The reaction O-H* + SiH2I2 → O-SiHI2* + H2 on model SiOCH: methylated a-SiO₂, 2.8 Si-CH₃ nm⁻², 1.4 OH nm⁻² (1.45 nm² cell, gas at 10 Pa) was studied in transition-state theory on optB88-vdW//r²SCAN+rVV10 (remark: r2SCAN+rVV10 missed its lab check on sticking probabilities; one patch of a glass that a learned potential made; the slab may have a lower form; with estimated vibrations), where its log10 of the net rate per site in s⁻¹ at 150 °C, ignoring competing reactions equals -11.2, its log10 of the net rate per site in s⁻¹ at 250 °C, ignoring competing reactions equals -9.4, its log10 of the net rate per site in s⁻¹ at 350 °C, ignoring competing reactions equals -8.2 and its log10 of the net rate per site in s⁻¹ at 450 °C, ignoring competing reactions equals -7.3.
Within transition-state theory on r²SCAN+rVV10, the reaction RuCpEt(CO)2 → Ru(C5H5)Et(CO)* + CO* (RuCpEt(CO)2 = dicarbonyl(cyclopentadienyl)(ethyl)ruthenium) at a full inhibitor layer of butanethiol (bound by BuSH → C4H9S* + ½ H2; 5.7 per nm²), less one molecule per cell, on bare Ru(0001) (1.57 nm² cell, gas at 10 Pa) (remark: not checked against measurements; from a constrained structure, not a true saddle; the inhibitors move aside, over an unknown barrier; the product can fall back, so it assumes a further step that takes 1 s; the top may be a constrained point on the way into the layer; with estimated vibrations) is found to have a log10 of the net rate per site in s⁻¹ at 150 °C, ignoring competing reactions of -11.0, a log10 of the net rate per site in s⁻¹ at 250 °C, ignoring competing reactions of -9.4 and a log10 of the net rate per site in s⁻¹ at 350 °C, ignoring competing reactions of -9.1.
Within transition-state theory on rev-vdW-DF2//r²SCAN+rVV10, the reaction Mo(NtBu)2(NMe2)2 → Mo(NtBu)2(NMe2)* + NMe2* (Mo(NtBu)2(NMe2)2 = bis(tert-butylimido)bis(dimethylamido)molybdenum) at a full inhibitor layer of butanal (bound by butanal → C4H7O* + ½ H2; 5.6 per nm²), less one molecule per cell, on TiN (100), bare (1.78 nm² cell, gas at 10 Pa) (remark: not checked against measurements; a product has no bond to the surface, and might desorb; an unconfirmed saddle; the product can fall back, so it assumes a further step that takes 1 s; with estimated vibrations) is found to have a log10 of the net rate per site in s⁻¹ at 150 °C, ignoring competing reactions of -29.3, a log10 of the net rate per site in s⁻¹ at 250 °C, ignoring competing reactions of -25.7 and a log10 of the net rate per site in s⁻¹ at 350 °C, ignoring competing reactions of -24.5.
Within transition-state theory on HSE06-D3(BJ)//r²SCAN+rVV10, the reaction [C4H4N]* + Hf(NMe2)4 → NMe2* + [C4H4N]Hf(NMe2)3 (Hf(NMe2)4 = tetrakis(dimethylamido)hafnium) at a full inhibitor layer of pyrrole (bound by pyrrole + OH* → C4H4N* + H2O; 3.3 per nm²), less one molecule per cell, on amorphous HfO₂ surface with an OH density of 6.7 nm⁻² (1.19 nm² cell, gas at 10 Pa) (remark: not checked against measurements; from a constrained structure, not a true saddle; one patch of a glass that a learned potential made; the products lie above the transition state; with estimated vibrations) is found to have a log10 of the net rate per site in s⁻¹ at 150 °C, ignoring competing reactions of -4.8, a log10 of the net rate per site in s⁻¹ at 250 °C, ignoring competing reactions of -4.9 and a log10 of the net rate per site in s⁻¹ at 350 °C, ignoring competing reactions of -5.3.
The reaction Mo(CO)6 → Mo(CO)5* + CO at a full inhibitor layer of ethanol (bound by EtOH + OH* → C2H5O* + H2O; 5.4 per nm²) on amorphous Al₂O₃ surface with an OH density of 7.2 nm⁻² (1.11 nm² cell, gas at 10 Pa) was studied in transition-state theory on HSE06-D3(BJ)//r²SCAN+rVV10 (remark: not checked against measurements; a higher saddle may lie on the way; a surface atom is drawn up, over an unknown barrier; an unconfirmed saddle; one patch of a glass that a learned potential made; the slab has a lower form; with estimated vibrations), where its log10 of the net rate per site in s⁻¹ at 150 °C, ignoring competing reactions equals -30.2, its log10 of the net rate per site in s⁻¹ at 250 °C, ignoring competing reactions equals -24.5 and its log10 of the net rate per site in s⁻¹ at 350 °C, ignoring competing reactions equals -20.6.
The reaction [C11H19O2]* + HfCl4 → Cl* + [C11H19O2]HfCl3 at a full inhibitor layer of 2,2,6,6-tetramethyl-3,5-heptanedione (enol) (bound by Hthd + NH2* → C11H19O2* + NH3; 1.7 per nm²) on a-Si₃N₄ with 4.3 NH₂/nm² and 4.3 NH/nm² (1.16 nm² cell, gas at 10 Pa) was studied in transition-state theory on rev-vdW-DF2//r²SCAN+rVV10 (remark: not checked against measurements; from a constrained structure, not a true saddle; its edge-sharing tetrahedra may be unusually reactive; one patch of a glass that a learned potential made; the final products' energy is unknown; the slab has a lower form; with estimated vibrations), where its log10 of the net rate per site in s⁻¹ at 150 °C, ignoring competing reactions equals -36.1, its log10 of the net rate per site in s⁻¹ at 250 °C, ignoring competing reactions equals -29.5 and its log10 of the net rate per site in s⁻¹ at 350 °C, ignoring competing reactions equals -25.1.
Within transition-state theory on rev-vdW-DF2//r²SCAN+rVV10, the reaction thiophene → C4H3S* + H* (by C-H scission) on clean W(110) surface (1.13 nm² cell, gas at 10 Pa) (remark: this method missed its lab check on sticking probabilities; assumes that the H is carried off; with estimated vibrations) is found to have a log10 of the net rate per site in s⁻¹ at 150 °C, ignoring competing reactions of 3.8, a log10 of the net rate per site in s⁻¹ at 250 °C, ignoring competing reactions of 4.4, a log10 of the net rate per site in s⁻¹ at 350 °C, ignoring competing reactions of 4.4 and a log10 of the net rate per site in s⁻¹ at 450 °C, ignoring competing reactions of 4.3.
The reaction RuO4 → RuO3* + O* at a full inhibitor layer of methanesulfonic acid (bound by MeSO3H → CH3SO3* + ½ H2; 5.4 per nm²), less one molecule per cell, on bare Cu(111) (1.48 nm² cell, gas at 10 Pa) was studied in transition-state theory on rev-vdW-DF2//r²SCAN+rVV10 (remark: not checked against measurements; the inhibitors move aside, over an unknown barrier; the product can fall back, so it assumes a further step that takes 1 s; the reference layer relaxed to a lower form; with estimated vibrations), where its log10 of the net rate per site in s⁻¹ at 150 °C, ignoring competing reactions equals -11.3, its log10 of the net rate per site in s⁻¹ at 250 °C, ignoring competing reactions equals -10.1 and its log10 of the net rate per site in s⁻¹ at 350 °C, ignoring competing reactions equals -10.4.
The reaction HfCl4 → HfCl4* (between the inhibitors) at a full inhibitor layer of trimethoxy(propyl)silane (bound by Si(nPr)(OMe)3 → SiC5H13O2* + CH2O* + ½ H2; 2.0 per nm²) on clean Mo(110) surface (1.54 nm² cell, gas at 10 Pa) was studied in transition-state theory on r²SCAN+rVV10 (remark: not checked against measurements; from a constrained structure, not a true saddle; the inhibitors move aside, over an unknown barrier; the top may be a constrained point on the way into the layer; with estimated vibrations), where its log10 of the net rate per site in s⁻¹ at 150 °C, ignoring competing reactions equals -1.5, its log10 of the net rate per site in s⁻¹ at 250 °C, ignoring competing reactions equals -1.3 and its log10 of the net rate per site in s⁻¹ at 350 °C, ignoring competing reactions equals -1.2.
The reaction HfCl4 → HfCl4* (between the inhibitors) at a full inhibitor layer of (dimethylamino)trimethylsilane (bound by SiMe3(NMe2) → SiC5H14N* + ½ H2; 2.0 per nm²) on bare Co(0001) (1.47 nm² cell, gas at 10 Pa) was studied in transition-state theory on optB88-vdW//r²SCAN+rVV10 (remark: not checked against measurements; from a constrained structure, not a true saddle; the inhibitors move aside, over an unknown barrier; the product can fall back, so it assumes a further step that takes 1 s; the top may be a constrained point on the way into the layer; with estimated vibrations), where its log10 of the net rate per site in s⁻¹ at 150 °C, ignoring competing reactions equals 4.2, its log10 of the net rate per site in s⁻¹ at 250 °C, ignoring competing reactions equals 3.7 and its log10 of the net rate per site in s⁻¹ at 350 °C, ignoring competing reactions equals 1.1.
Within transition-state theory on HSE06-D3(BJ)//r²SCAN+rVV10, the reaction [C5H13O2Si]* + Ru(tmm)(CO)3 → [C5H13O2Si]Ru(tmm)(CO)2* + CO (Ru(tmm)(CO)3 = tricarbonyl(trimethylenemethane)ruthenium) at a full inhibitor layer of trimethoxy(propyl)silane (bound by Si(nPr)(OMe)3 + H* → SiC5H13O2* + CH4O; 2.0 per nm²), less one molecule per cell, on amorphous TiO2 with 4.1 OH per nm² (1.46 nm² cell, gas at 10 Pa) (remark: not checked against measurements; one patch of a glass that a learned potential made; with estimated vibrations) is found to have a log10 of the net rate per site in s⁻¹ at 150 °C, ignoring competing reactions of -17.2, a log10 of the net rate per site in s⁻¹ at 250 °C, ignoring competing reactions of -14.2 and a log10 of the net rate per site in s⁻¹ at 350 °C, ignoring competing reactions of -12.1.
Within transition-state theory on rev-vdW-DF2//r²SCAN+rVV10, the reaction OH* + AcOH → OAc* + H2O (AcOH = acetic acid) on native oxide of tungsten, modeled as amorphous WO₃ with 4.1 OH per nm² (1.46 nm² cell, gas at 10 Pa) (remark: this method missed its lab check on sticking probabilities; from a constrained structure, not a true saddle; one patch of a glass that a learned potential made; with estimated vibrations) is found to have a log10 of the net rate per site in s⁻¹ at 150 °C, ignoring competing reactions of -1.4, a log10 of the net rate per site in s⁻¹ at 250 °C, ignoring competing reactions of -1.1, a log10 of the net rate per site in s⁻¹ at 350 °C, ignoring competing reactions of -0.8 and a log10 of the net rate per site in s⁻¹ at 450 °C, ignoring competing reactions of -0.5.